Simulation summary

compound; symmetry; system; functional; energy of occupied surface states above the valence band maximum [eV]; mean tensile surface stress (τ11 + τ22)/2 [N/m]
InTeI; P21/c; (20-1) face, I termination above Te and In; r2SCAN+rVV10; 0.30; 0.0
barium magnesium fluoride; Cmc21; (100) face, BaMgF4 termination above BaMgF4; r²SCAN; 0.44; 1.0
NaReO4; I41/a; (101) surface, ending in O over O, Re and O; r²SCAN; 0.37; 0.5
KNOF2; Pnma; (210) face, F termination above N; r²SCAN; 0.19; 0.1